amorphous InGaZnO₄ (a-InGaZnO₄), O atom (bonded to 1 In and 3 Zn; 3.52 Å from the defect) at an O vacancy with one H 2.2 Å away (charge -1; as H on metal; the missing O was bonded to 1 In, 1 Ga and 1 Zn; the metals nearest to the vacant site are In at 1.6 Å, Ga at 1.7 Å, Zn at 2.5 Å, Zn at 2.7 Å and Ga at 3.7 Å) | r2SCAN (remark: not checked against measurements; a learned potential made the glass; metals trap two of the electrons, and in HSE06 such forms are almost never as stable as charge +1; without the cell's charged background, about 0.2 eV higher per unit of positive charge; with the core hole its sign may differ) | initial-state oxygen 1s core-electron binding energy minus its mean value in the film without defects -0.54 eV | initial-state chemical shift of the O 1s XPS binding energy from the same atom's defect-free value -0.08 eV
amorphous indium zinc oxide with an atomic In:Zn ratio of 2:1, O atom (bonded to 3 In and 1 Zn; 3.82 Å from the defect) at an O vacancy with one H 2.8 Å away (charge -1; as H on metal; the missing O was bonded to 3 In; the metals nearest to the vacant site are In at 1.4 Å, Zn at 2.0 Å, Zn at 2.4 Å, In at 2.5 Å and Zn at 3.2 Å) | r2SCAN (remark: not checked against measurements; a learned potential made the glass; the structure isn't a minimum in HSE06; it may ionize in a larger cell; metals trap two of the electrons, and in HSE06 such forms are almost never as stable as charge +1; without the cell's charged background, about 0.2 eV higher per unit of positive charge; with the core hole its sign may differ) | initial-state oxygen 1s core-electron binding energy minus its mean value in the film without defects -0.08 eV | initial-state chemical shift of the O 1s XPS binding energy from the same atom's defect-free value 0.09 eV